DFT results

r2SCAN+D3(BJ) run on Cu2CrCl6 (R3), on the lattice of Cu2MoCl6 finished: density of electronic states g(E) within roughly 0.2 eV on either side of the Fermi level = 0.883 states/eV per atom, maximum spin magnetic moment on a single atom = 2.945 μB
DFT (PBEsol) run on VCo (Pm-3m), +3% uniaxial strain along [111] finished: density of electronic states g(E) within roughly 0.2 eV on either side of the Fermi level = 1.077 states/eV per atom, average Fermi velocity = 2.568 10⁵ m/s, spin polarisation of the electronic states near the Fermi level = 66.90 %, maximum spin magnetic moment on a single atom = 1.194 μB, E_MCA (positive: easy axis, negative: easy plane) = 0.003 meV atom⁻¹, Ku = 0.043 MJ/m³
DFT (PBEsol) run on hcp Cu finished: density of electronic states g(E) within roughly 0.2 eV on either side of the Fermi level = 0.321 states/eV per atom, average Fermi velocity = 9.990 10⁵ m/s
TPSS run on PtGe (P63/mmc), on the lattice of ZrGe finished: density of electronic states g(E) within roughly 0.2 eV on either side of the Fermi level = 0.501 states/eV per atom